r2SCAN+rVV10 gives a freestanding ZrO$_2$ membrane with (010) faces and 6 cation layers, derived from the monoclinic P21/c polymorph (each face with 2 extra O in peroxide form per 27 Å² surface cell) (remark: not checked against measurements) an average cation Bader charge in cation layer 1 from the surface (averaged over both surfaces) of 2.64 e, an average cation Bader charge in cation layer 2 from the surface (averaged over both surfaces) of 2.67 e and an average cation Bader charge in cation layer 3 from the surface (averaged over both surfaces) of 2.67 e.